MgZn3Se4 (P-43m, no. 215), substitutional Ge on the Mg site (Ge_Mg), alloy with an ordered atomic arrangement / r2SCAN with HSE06 band edges / zero phonon line (electron capture at charge +2): 1.43 eV / relaxation energy (electron capture at charge +2): 0.59 eV / mean phonon energy (electron capture at charge +2): 24 meV / lower bound on the Huang Rhys factor (electron capture at charge +2): 24.7 / classical barrier to nonradiative capture (electron capture at charge +2): 0.30 eV / emission width at 300 K (electron capture at charge +2): 0.43 eV
luzonite Ga3AlAs4, Si interstitial (Si_i), alloy with an ordered atomic arrangement / r2SCAN with HSE06 band edges (remark: a lower state may be missing) / zero phonon line (electron capture at charge +1): 0.95 eV
Ga7AlAs8 (F-43m), P on Ga's site, an ordered alloy, on the 4a site with 4 As neighbours at a mean 2.46 Å / HSE06 hybrid DFT / zero phonon line (electron capture at charge +2): 0.76 eV / relaxation energy (electron capture at charge +2): 0.18 eV / mean phonon energy (electron capture at charge +2): 23 meV / lower bound on the Huang Rhys factor (electron capture at charge +2): 8.0 / classical barrier to nonradiative capture (electron capture at charge +2): 0.47 eV / emission peak if radiative (electron capture at charge +2): 0.58 eV
ScAl7N8 (Cm, no. 8), substitutional Pb on the Al site (Pb_Al), ordered alloy, Wyckoff position 2a, coordinated by 4 N at an average distance of 1.91 Å / DD-RSH-CAM (remark: this method missed its lab check on levels) / zero phonon line (hole capture at charge 0): 3.72 eV / relaxation energy (hole capture at charge 0): 0.95 eV / mean phonon energy (hole capture at charge 0): 65 meV / lower bound on the Huang Rhys factor (hole capture at charge 0): 14.6 / classical barrier to nonradiative capture (hole capture at charge 0): 2.02 eV / emission peak if radiative (hole capture at charge 0): 2.77 eV
tetragonal BaTiO3 (P4mm), Pd on Ba's site / DD-RSH-CAM (remark: the perfect host is probably unstable at 0 K) / zero phonon line (electron capture at charge +1): 2.96 eV / relaxation energy (electron capture at charge +1): 1.13 eV / mean phonon energy (electron capture at charge +1): 70 meV / lower bound on the Huang Rhys factor (electron capture at charge +1): 16.1 / classical barrier to nonradiative capture (electron capture at charge +1): 0.74 eV / emission peak if radiative (electron capture at charge +1): 1.83 eV
InAl3P4 (P-43m, no. 215), substitutional Li on the Al site (Li_Al), alloy with an ordered atomic arrangement / DD-RSH-CAM / zero phonon line (electron capture at charge -1): 1.62 eV / relaxation energy (electron capture at charge -1): 0.31 eV / mean phonon energy (electron capture at charge -1): 37 meV / lower bound on the Huang Rhys factor (electron capture at charge -1): 8.6 / classical barrier to nonradiative capture (electron capture at charge -1): 1.36 eV / emission peak if radiative (electron capture at charge -1): 1.30 eV
Al8SbAs7 (F-43m, no. 216), Mn interstitial (Mn_i), alloy with an ordered atomic arrangement / r2SCAN with HSE06 band edges (remark: a lower state may be missing) / zero phonon line (hole capture at charge +1): 1.12 eV / relaxation energy (hole capture at charge +1): 0.17 eV / mean phonon energy (hole capture at charge +1): 34 meV / lower bound on the Huang Rhys factor (hole capture at charge +1): 5.0 / classical barrier to nonradiative capture (hole capture at charge +1): 1.33 eV / emission width at 300 K (hole capture at charge +1): 0.24 eV
Mg3CdTe4 (P-43m, no. 215), Al interstitial (Al_i), alloy with an ordered atomic arrangement / r2SCAN+rVV10 with HSE06 band edges (remark: a lower state may be missing; an unsure finite-size correction) / zero phonon line (electron capture at charge +3): 1.50 eV / relaxation energy (electron capture at charge +3): 0.37 eV / mean phonon energy (electron capture at charge +3): 14 meV / lower bound on the Huang Rhys factor (electron capture at charge +3): 27.6 / classical barrier to nonradiative capture (electron capture at charge +3): 0.84 eV / emission width at 300 K (electron capture at charge +3): 0.33 eV
MgZnO2 (Pmc2_1, no. 26), substitutional Nb on the Zn site (Nb_Zn), alloy with an ordered atomic arrangement / HSE06 hybrid DFT / zero phonon line (hole capture at charge +2): 2.23 eV / relaxation energy (hole capture at charge +2): 1.27 eV / mean phonon energy (hole capture at charge +2): 75 meV / lower bound on the Huang Rhys factor (hole capture at charge +2): 17.1 / classical barrier to nonradiative capture (hole capture at charge +2): 0.18 eV / emission peak if radiative (hole capture at charge +2): 0.96 eV
trigonal YOF, Ni interstitial (Ni_i) / r2SCAN with HSE06 band edges (remark: a lower state may be missing) / zero phonon line (electron capture at charge +2): 3.88 eV / relaxation energy (electron capture at charge +2): 1.58 eV / emission width at 300 K (electron capture at charge +2): 0.76 eV
Dy2O3 (Ia-3, no. 206), Au interstitial (Au_i) / r2SCAN with HSE06 band edges (remark: a lower state may be missing; the carriers may be the host's own; an unsure finite-size correction) / zero phonon line (electron capture at charge +3): 4.25 eV / relaxation energy (electron capture at charge +3): 1.31 eV / mean phonon energy (electron capture at charge +3): 63 meV / lower bound on the Huang Rhys factor (electron capture at charge +3): 20.8 / classical barrier to nonradiative capture (electron capture at charge +3): 1.65 eV / emission width at 300 K (electron capture at charge +3): 0.74 eV
stibnite Sb2S3 (Pnma), Ta on Sb's site, on the 4c site with 5 S neighbours at a mean 2.70 Å / DD-RSH-CAM (remark: a lower state may be missing) / zero phonon line (hole capture at charge +1): 1.31 eV / relaxation energy (hole capture at charge +1): 0.34 eV / mean phonon energy (hole capture at charge +1): 25 meV / lower bound on the Huang Rhys factor (hole capture at charge +1): 13.4 / classical barrier to nonradiative capture (hole capture at charge +1): 0.70 eV / emission peak if radiative (hole capture at charge +1): 0.97 eV
fluorite CeO2, substitutional vanadium on the Ce site / r2SCAN with HSE06 band edges (remark: this method missed its lab check on levels) / zero phonon line (electron capture at charge +2): 3.04 eV / relaxation energy (electron capture at charge +2): 0.65 eV / mean phonon energy (electron capture at charge +2): 49 meV / lower bound on the Huang Rhys factor (electron capture at charge +2): 13.2 / classical barrier to nonradiative capture (electron capture at charge +2): 2.22 eV / emission width at 300 K (electron capture at charge +2): 0.49 eV
InAlP2 (P-4m2, no. 115), substitutional Re on the Al site (Re_Al) / HSE06 hybrid DFT / zero phonon line (electron capture at charge +1): 1.56 eV / relaxation energy (electron capture at charge +1): 0.11 eV / emission peak if radiative (electron capture at charge +1): 1.45 eV / emission width at 300 K (electron capture at charge +1): 0.17 eV
Ge4SeS3 (P-1, no. 2), Mo interstitial (Mo_i), alloy with an ordered atomic arrangement / r2SCAN+rVV10 with HSE06 band edges (remark: a lower state may be missing) / zero phonon line (hole capture at charge +1): 0.95 eV
Pb2ZrTiO6 (R3m, no. 160), substitutional Ru on the Zr site (Ru_Zr) / r2SCAN with HSE06 band edges / zero phonon line (electron capture at charge +1): 2.06 eV / relaxation energy (electron capture at charge +1): 0.62 eV / mean phonon energy (electron capture at charge +1): 69 meV / lower bound on the Huang Rhys factor (electron capture at charge +1): 9.0 / classical barrier to nonradiative capture (electron capture at charge +1): 0.83 eV / emission width at 300 K (electron capture at charge +1): 0.53 eV
alpha-CaF2, substitutional Au on the Ca site (Au_Ca) / r2SCAN with HSE06 band edges (remark: this method missed its lab check on levels) / zero phonon line (electron capture at charge 0): 5.08 eV / relaxation energy (electron capture at charge 0): 2.13 eV / mean phonon energy (electron capture at charge 0): 48 meV / lower bound on the Huang Rhys factor (electron capture at charge 0): 44.4 / classical barrier to nonradiative capture (electron capture at charge 0): 1.02 eV / emission width at 300 K (electron capture at charge 0): 0.88 eV
rhombohedral LaAlO3 (R-3c, no. 167), substitutional Co on the Al site (Co_Al) / r2SCAN with HSE06 band edges (remark: this method missed its lab check on levels) / zero phonon line (electron capture at charge +1): 3.96 eV / relaxation energy (electron capture at charge +1): 0.69 eV / mean phonon energy (electron capture at charge +1): 75 meV / lower bound on the Huang Rhys factor (electron capture at charge +1): 9.3 / classical barrier to nonradiative capture (electron capture at charge +1): 3.87 eV / emission width at 300 K (electron capture at charge +1): 0.56 eV
GaAl7N8 (Cm, no. 8), substitutional Sr on the Ga site (Sr_Ga), alloy with an ordered atomic arrangement / r2SCAN with HSE06 band edges + a polaron self-interaction correction (remark: this method missed its lab check on levels) / zero phonon line (electron capture at charge 0): 3.50 eV / relaxation energy (electron capture at charge 0): 0.74 eV / mean phonon energy (electron capture at charge 0): 72 meV / lower bound on the Huang Rhys factor (electron capture at charge 0): 10.3 / classical barrier to nonradiative capture (electron capture at charge 0): 2.56 eV / emission width at 300 K (electron capture at charge 0): 0.58 eV
YAG (Y3Al5O12) (Ia-3d), Li on Al's site, on the 24d site with 4 O neighbours at a mean 1.77 Å / DD-RSH-CAM / zero phonon line (electron capture at charge -1): 5.07 eV / relaxation energy (electron capture at charge -1): 1.55 eV / mean phonon energy (electron capture at charge -1): 63 meV / lower bound on the Huang Rhys factor (electron capture at charge -1): 24.8 / classical barrier to nonradiative capture (electron capture at charge -1): 2.00 eV / emission peak if radiative (electron capture at charge -1): 3.52 eV
MgZnSe2 (P-4m2, no. 115), substitutional Ag on the Zn site (Ag_Zn), alloy with an ordered atomic arrangement / HSE06 hybrid DFT / zero phonon line (electron capture at charge 0): 2.24 eV / relaxation energy (electron capture at charge 0): 0.25 eV / mean phonon energy (electron capture at charge 0): 31 meV / lower bound on the Huang Rhys factor (electron capture at charge 0): 7.9 / classical barrier to nonradiative capture (electron capture at charge 0): 4.01 eV / emission peak if radiative (electron capture at charge 0): 1.99 eV
galena (PbS) (Fm-3m), Ru on Pb's site / DD-RSH-CAM (remark: this method missed its lab check on levels) / zero phonon line (hole capture at charge 0): 0.35 eV / relaxation energy (hole capture at charge 0): 0.21 eV / mean phonon energy (hole capture at charge 0): 23 meV / lower bound on the Huang Rhys factor (hole capture at charge 0): 8.9 / classical barrier to nonradiative capture (hole capture at charge 0): 0.02 eV
InAl3As4 (P-43m, no. 215), substitutional Mo on the In site (Mo_In), alloy with an ordered atomic arrangement / HSE06 hybrid DFT / zero phonon line (electron capture at charge +1): 1.12 eV / relaxation energy (electron capture at charge +1): 0.20 eV / mean phonon energy (electron capture at charge +1): 29 meV / lower bound on the Huang Rhys factor (electron capture at charge +1): 7.1 / classical barrier to nonradiative capture (electron capture at charge +1): 1.02 eV / emission peak if radiative (electron capture at charge +1): 0.91 eV
Al2SbAs (P-4m2), Pd on Al's site, an ordered alloy / r2SCAN+rVV10 with HSE06 band edges / zero phonon line (hole capture at charge -1): 0.86 eV / relaxation energy (hole capture at charge -1): 0.17 eV / mean phonon energy (hole capture at charge -1): 22 meV / lower bound on the Huang Rhys factor (hole capture at charge -1): 7.4 / classical barrier to nonradiative capture (hole capture at charge -1): 0.72 eV / emission width at 300 K (hole capture at charge -1): 0.23 eV
ferroelectric LiNbO3 (R3c), interstitial Pd / r2SCAN with HSE06 band edges (remark: a lower state may be missing; an unsure finite-size correction; a charge may not be stable; the guest may have taken a host atom's site) / zero phonon line (electron capture at charge +4): 2.53 eV / relaxation energy (electron capture at charge +4): 1.07 eV / mean phonon energy (electron capture at charge +4): 63 meV / lower bound on the Huang Rhys factor (electron capture at charge +4): 17.0 / classical barrier to nonradiative capture (electron capture at charge +4): 0.50 eV / emission width at 300 K (electron capture at charge +4): 0.67 eV
MgAl2O4 spinel (Fd-3m), Be on Mg's site / DD-RSH-CAM / zero phonon line (electron capture at charge +1): 7.15 eV / relaxation energy (electron capture at charge +1): 1.93 eV / mean phonon energy (electron capture at charge +1): 74 meV / lower bound on the Huang Rhys factor (electron capture at charge +1): 26.0 / classical barrier to nonradiative capture (electron capture at charge +1): 3.52 eV / emission peak if radiative (electron capture at charge +1): 5.21 eV
MgZn7Se8 (F-43m), Rh on Zn's site, an ordered alloy, on the 4b site with 4 Se neighbours at a mean 2.47 Å / r2SCAN with HSE06 band edges / zero phonon line (electron capture at charge +1): 1.94 eV / relaxation energy (electron capture at charge +1): 0.20 eV / mean phonon energy (electron capture at charge +1): 25 meV / lower bound on the Huang Rhys factor (electron capture at charge +1): 8.0 / classical barrier to nonradiative capture (electron capture at charge +1): 3.89 eV / emission width at 300 K (electron capture at charge +1): 0.25 eV
monoclinic As2Se3 (P21/c), Gd on As's site, on the 4e site with 3 Se neighbours at a mean 2.42 Å / r2SCAN+rVV10 with HSE06 band edges / zero phonon line (electron capture at charge +2): 1.46 eV
GaAlSb2 (P-4m2, no. 115), Mo interstitial (Mo_i), alloy with an ordered atomic arrangement / HSE06 hybrid DFT (remark: a lower state may be missing; this method missed its lab check on levels) / zero phonon line (electron capture at charge +1): 0.60 eV / relaxation energy (electron capture at charge +1): 0.10 eV / mean phonon energy (electron capture at charge +1): 24 meV / lower bound on the Huang Rhys factor (electron capture at charge +1): 4.0 / classical barrier to nonradiative capture (electron capture at charge +1): 0.66 eV / emission peak if radiative (electron capture at charge +1): 0.50 eV
Si2CN4 (Aea2, no. 41), P interstitial (P_i) / DD-RSH-CAM (remark: a lower state may be missing; this method missed its lab check on levels) / zero phonon line (hole capture at charge -1): 3.80 eV / relaxation energy (hole capture at charge -1): 1.48 eV / mean phonon energy (hole capture at charge -1): 86 meV / classical barrier to nonradiative capture (hole capture at charge -1): 0.91 eV / emission peak if radiative (hole capture at charge -1): 2.32 eV / emission width at 300 K (hole capture at charge -1): 0.87 eV
HfZrO4 (P-1, no. 2), substitutional Co on the Hf site (Co_Hf), alloy with an ordered atomic arrangement / DD-RSH-CAM (remark: this method missed its lab check on levels) / zero phonon line (electron capture at charge -1): 3.80 eV / relaxation energy (electron capture at charge -1): 1.18 eV / mean phonon energy (electron capture at charge -1): 74 meV / lower bound on the Huang Rhys factor (electron capture at charge -1): 16.0 / classical barrier to nonradiative capture (electron capture at charge -1): 1.45 eV / emission peak if radiative (electron capture at charge -1): 2.62 eV
Ge4Se3S (P-1, no. 2), substitutional Nb on the Ge site (Nb_Ge), at the 2i position of the ordered alloy, a site surrounded by 1 S and 2 Se atoms at 2.53 Å on average / DD-RSH-CAM / zero phonon line (electron capture at charge +1): 0.84 eV / relaxation energy (electron capture at charge +1): 0.52 eV / classical barrier to nonradiative capture (electron capture at charge +1): 0.05 eV